DFT results

| crystal | system | functional | internuclear distance R(F–Al) of the additional bond between the two reactant fragments [Å] | MBO of the extra F–Al bond between the two reactants | Hirshfeld partial charge summed over the first reactant's atoms [e] | net spin population on the first reactant fragment |
|---|---|---|---|---|---|---|
| the reactant complex of the gas-phase ligand exchange IrH2F4 + AlH3 → IrH3F3 + AlH2F | doublet | ωB97X-D3(BJ) | 1.84 | 0.60 | -0.13 | 0.03 |